{"compound": "Sn2PtS5Se", "system": "neutral vacant Sn site (next to 6 S) in a sheet, supercell size: 27 atoms", "method": "r2SCAN", "remark": "doubtful", "ionization potential [eV]": 5.6}
{"compound": "ordered Mg1.5Cd0.5SnO3", "space_group": "Pm", "method": "HSE06", "calculated widest gap near the Fermi level [eV]": 2.170, "calculated gap between filled and empty levels [eV]": 2.170}
{"compound": "cobalt hafnium germanide (Co2Hf3Ge4)", "space_group": "C2/m", "method": "r2SCAN", "bulk modulus [GPa]": 156}
{"compound": "Au-Ag compound AuAg5", "space_group": "P-62m", "system": "(10-10) surface, film thickness 4.3 Å", "method": "EAM (force field)", "surface energy [J/m²]": 1.1}
{"compound": "Pd-Cu-Al compound Pd2CuAl", "space_group": "I4/mmm", "system": "Fe-for-Pd substitution, x_Fe = 25%", "method": "PBEsol+DMFT", "largest lasting moment of a d shell in the paramagnet [μB]": 2.033, "largest instantaneous moment of a d shell [μB]": 2.377}
{"compound": "ordered Cd0.125Zn0.875Se0.125Te0.875", "space_group": "P1", "method": "HSE06", "calculated widest gap near the Fermi level [eV]": 1.845, "calculated gap between filled and empty levels [eV]": 1.845}
{"compound": "zirconium cobalt silicide (ZrCoSi)", "space_group": "Pnma", "system": "(010) surface, film thickness 3.8 Å", "method": "r2SCAN", "density of states within about 0.2 eV of the Fermi level [states/eV per atom]": 1.013}
{"compound": "ZnSiO3 (zinc metasilicate)", "space_group": "Pnc2", "method": "vdW-DF3-opt2", "mean electron effective mass [electron masses]": 0.32}
{"compound": "ordered Al0.25Ga0.75P0.5As0.5", "space_group": "I4/mmm", "method": "PBEsol", "remark": "doubtful: the cell and its end members may not have kept one structure", "energy of mixing from Al2PAs and Ga2PAs in the P4/mmm structure [meV/atom]": 9.024}
{"compound": "ordered W0.5Mo0.5S0.5Se1.5", "space_group": "Pmc2_1", "system": "two-dimensional structure, 3-layer", "method": "rVV10", "remark": "doubtful", "ionization potential [eV]": 5.5}
{"compound": "CdHg6SeTe6", "space_group": "Imm2", "method": "r2SCAN", "bulk modulus [GPa]": 41}
{"compound": "Th-Pd-Pb compound ThPdPb", "space_group": "F-43m", "system": "Co-for-Pd substitution, 1 out of 8", "method": "r2SCAN", "substitution energy [eV]": 1.9}
{"compound": "Sc6CN2 (100) surface", "space_group": "C2/m", "system": "film thickness 20.6 Å", "method": "LDA", "density of states within about 0.2 eV of the Fermi level [states/eV per atom]": 0.725}
{"compound": "In-Ga-Bi compound In6Ga2Bi", "space_group": "C2/m", "system": "(010) surface, film thickness 7.0 Å", "method": "PBEsol", "work function [eV]": 4.0}
{"compound": "titanium molybdenum germanide (TiMo2Ge6)", "space_group": "C222", "system": "neutral antisite Ti on the Ge sublattice (next to 5 Ge, 2 Mo and 3 Ti), supercell size: 36 atoms", "method": "LDA", "density of states within about 0.4 eV of the Fermi level [states/eV per atom]": 0.411}
{"compound": "ordered MgTe0.75S0.25", "space_group": "Cm", "method": "r2SCAN", "mean electron effective mass [electron masses]": 0.29}
{"compound": "SrCu2AsSb (100) surface", "space_group": "P4/nmm", "system": "film thickness 8.8 Å", "method": "HSE06", "remark": "doubtful", "density of states within about 0.2 eV of the Fermi level [states/eV per atom]": 0.386}
{"compound": "CsFeCl4", "space_group": "Pnma", "system": "neutral Fe vacancy, 24-atom cell", "method": "r2SCAN", "mean outward shift of the defect site's first shell of neighbours [Å]": -0.029, "largest shift of a host atom [Å]": 1.326}
{"compound": "Sc3HfC2Sb2", "space_group": "P3m1", "method": "PBEsol", "density of states within about 0.4 eV of the Fermi level [states/eV per atom]": 0.421}
{"compound": "HoOH (110) surface", "space_group": "F-43m", "system": "film thickness 9.2 Å", "method": "PBEsol", "surface energy [J/m²]": 1.0}
{"compound": "InGa3N2As2", "space_group": "R3m", "system": "(11-20) surface, 9.1 Å film", "method": "HSE06", "calculated smallest direct gap [eV]": 0.544}
{"compound": "barium silver germanide (BaAg2Ge2)", "space_group": "I4/mmm", "system": "(100) surface, film thickness 6.8 Å", "method": "HSE06", "density of states within about 0.2 eV of the Fermi level [states/eV per atom]": 0.336}
{"compound": "potassium lanthanum rhenium nitride (K2LaReN4)", "space_group": "I-4", "method": "HSE06", "calculated band gap [eV]": 3.1}
{"compound": "cesium beryllium phosphide (Cs4BeP2)", "space_group": "R-3m", "system": "neutral vacant Cs site (16-fold site), supercell size: 28 atoms", "method": "r2SCAN", "remark": "doubtful", "net spin moment of the cell [μB]": 0.250, "largest spin moment on one atom [μB]": 0.017}
{"compound": "ordered Hf0.5Zr0.5TiAs", "space_group": "Cmcm", "method": "PBEsol", "volume [Å³ per atom]": 17}
{"compound": "ordered Sr0.5Ca1.5Ge (110) surface", "space_group": "Pmc2_1", "system": "film thickness 8.5 Å", "method": "HSEsol+SOC", "calculated band gap [eV]": 0.4}
{"compound": "ordered Hg0.75Zn0.25Te", "space_group": "I-42m", "method": "PBEsol", "bulk modulus [GPa]": 44}
{"compound": "ordered In0.75Al0.25P0.75As0.25", "space_group": "R3m", "system": "Ge-for-As substitution (next to 4 In), 1 out of 6", "method": "r2SCAN", "calculated widest gap near the Fermi level [eV]": 0.663, "calculated gap between filled and empty levels [eV]": 0.000}
{"compound": "K2SCl4Br2 (101) surface", "space_group": "I4/m", "system": "film thickness 5.7 Å", "method": "r2SCAN", "ionization potential [eV]": 6.7}
{"compound": "Ru-Pt-Ni-Al compound Ru2PtNiAl4", "space_group": "R-3m", "system": "(11-20) surface, film thickness 10.5 Å", "method": "PBEsol", "remark": "doubtful", "density of states within about 0.2 eV of the Fermi level [states/eV per atom]": 0.371}
{"compound": "Ni3Ti-type ZrPt3 (0001) surface", "system": "film thickness 11.5 Å", "method": "SG4", "work function [eV]": 4.9}
{"compound": "Al5As2Sb3", "space_group": "Cm", "method": "CAM-B3LYP", "calculated widest gap near the Fermi level [eV]": 4.037, "calculated gap between filled and empty levels [eV]": 4.037}